Calculated properties

amorphous In-Ga-Zn-O (In:Ga:Zn = 1:2:1), Ga atom (bonded to 4 O and 1 H; to 4 O without the defect; 1.80 Å from the defect) at an O vacancy holding one H (charge -1; as H on metal; the missing O was bonded to 1 In and 2 Ga; nearest metals Ga at 1.9 Å, Ga at 1.9 Å, Zn at 3.0 Å, Ga at 3.1 Å and Ga at 3.2 Å) | DFT (r2SCAN) (remark: such values missed their lab check; a learned potential made the glass; it may ionize in a larger cell; metals trap two of the electrons, and in HSE06 such forms are almost never as stable as charge +1; includes a lasting rearrangement of the glass) | ⁷¹Ga C_Q 13.8 MHz | asymmetry η_Q of the quadrupole coupling tensor 0.85
amorphous In-Ga-Zn-O (In:Ga:Zn = 1:3:6), Ga atom (with a share of the trapped electrons; neighbours O at 1.89, 1.92 and 1.96 Å; nearest metal Zn at 2.56 Å; 1.62 Å from the defect) at an O vacancy (charge 0; the missing O was bonded to 1 Ga and 2 Zn; nearest metals Zn at 1.3 Å, Ga at 1.6 Å, Ga at 2.8 Å, Zn at 2.9 Å and Zn at 3.4 Å) | LAK on r2SCAN geometries (remark: such values missed their lab check; a learned potential made the glass) | ⁷¹Ga C_Q -26.4 MHz | asymmetry η_Q of the quadrupole coupling tensor 0.27
non-crystalline Ga-Zn oxide of metal composition Ga:Zn = 5:1, Ga atom (bonded to 4 O; 3.22 Å from the defect) at an O vacancy with one H 2.1 Å away (charge -1; as H on metal; the missing O was bonded to 3 Ga; the metals nearest to the vacant site are Ga at 1.5 Å, Ga at 1.6 Å, Ga at 2.1 Å, Ga at 3.2 Å and Zn at 3.3 Å) | HSE06 on r2SCAN geometries (remark: such values missed their lab check; a learned potential made the glass; metals trap two of the electrons; the sign means little, as η is near 1) | ⁷¹Ga C_Q 16.3 MHz
non-crystalline In-Ga oxide of metal composition In:Ga = 1:2, Ga atom (neighbours O at 1.87, 1.87, 1.87 and 1.99 Å; H at 1.78 Å; nearest metal In at 3.00 Å; 1.78 Å from the defect) at interstitial H (charge -1; as H on metal; nearest metals Ga at 1.8 Å, In at 2.0 Å, In at 2.7 Å, Ga at 3.2 Å and In at 3.4 Å) | DFT (r2SCAN) (remark: such values missed their lab check; a learned potential made the glass; usually not the lowest form at this charge) | ⁷¹Ga C_Q -17.0 MHz | asymmetry η_Q of the quadrupole coupling tensor 0.18
amorphous Ga2O3, Ga atom (bonded to 4 O at 1.81 to 1.90 Å), defect-free, quenched sample 8 | DFT (r2SCAN) (remark: such values missed their lab check; a learned potential made the glass) | ⁷¹Ga C_Q 21.3 MHz | asymmetry η_Q of the quadrupole coupling tensor 0.35
non-crystalline Ga-Zn oxide of metal composition Ga:Zn = 2:1, Ga atom (bonded to 4 O; 3.74 Å from the defect) at an O vacancy with one H 3.0 Å away (charge -1; as H on metal; the missing O was bonded to 2 Ga and 2 Zn; the metals nearest to the vacant site are Ga at 1.1 Å, Ga at 1.7 Å, Zn at 2.5 Å, Ga at 3.2 Å and Zn at 3.4 Å) | LAK on r2SCAN geometries (remark: such values missed their lab check; a learned potential made the glass; metals trap two of the electrons; includes a lasting rearrangement of the glass) | ⁷¹Ga C_Q -18.7 MHz
amorphous In-Ga-Zn-O (In:Ga:Zn = 2:1:2), Ga atom (bonded to 4 O; 3.24 Å from the defect) at an O vacancy with one H 3.5 Å away (charge -1; as H on metal; the missing O was bonded to 1 In, 1 Ga and 1 Zn; the metals nearest to the vacant site are Zn at 1.7 Å, In at 1.9 Å, In at 2.4 Å, Zn at 3.3 Å and In at 3.4 Å) | LAK on r2SCAN geometries (remark: such values missed their lab check; a learned potential made the glass; it may ionize in a larger cell; metals trap two of the electrons, and in HSE06 such forms are almost never as stable as charge +1) | ⁷¹Ga C_Q -12.9 MHz
amorphous In-Ga-Zn-O (In:Ga:Zn = 2:1:1), Ga atom (bonded to 4 O; 3.46 Å from the defect) at an O vacancy (charge +2; the missing O was bonded to 3 In and 1 Zn; nearest metals In at 2.2 Å, In at 2.4 Å, In at 2.4 Å, Zn at 2.9 Å and Ga at 3.5 Å) | HSE06 on r2SCAN geometries (remark: such values missed their lab check; a learned potential made the glass; includes a lasting rearrangement of the glass) | ⁷¹Ga C_Q 18.9 MHz